Calculated properties

Crystal  Space group  Theory  Remark  E_form [eV/atom]
C14H14N4Se6  P-1  r²SCAN  doubtful: it includes the strain energy of another functional's geometry  0.0
Sc5Pt4In  P4/mmm  AM05  doubtful: it includes the strain energy of another functional's geometry  -1.0
K3Ag2AuAs2  P21/m  PET-OMat-S (machine-learned potential)  -  -0.4
zinc lithium gallium selenide Zn2LiGaSe4  Amm2  PBEsol  -  -0.7
ZrIrCuAl intermetallic  P-43m  r²SCAN  -  -0.6
SnGe3Si6  R3m  MACE-MPA-0 (machine-learned potential)  -  0.1
lanthanum molybdenum oxide La2MoO6  I-42m  rMS-RPBEl  -  -2.8
Al3Mo13 intermetallic  Amm2  MACE-MPA-0 (machine-learned potential)  -  -0.1
NdBiO2Te  P21/m  PBEsol  -  -1.9
Cu3CoPt2Ni2  Pmmm  r²SCAN  doubtful: it includes the strain energy of another functional's geometry  -0.1
molybdenum selenide Mo4Se3  R-3m  rSCAN  doubtful: it includes the strain energy of another functional's geometry  0.1
Nb2PdPtGe2  Pmc21  PBEsol  -  -0.6
U2CoPtGa intermetallic  Pmc21  r²SCAN  doubtful: it includes the strain energy of another functional's geometry  -0.4
Pd2Sn3 intermetallic  P63/mmc  r²SCAN+D3(BJ)  -  -0.4
samarium copper oxide SmCuO2  R-3m  MACE-MPA-0 (machine-learned potential)  -  -2.4
NaRuS2  P-3m1  r²SCAN  -  -0.8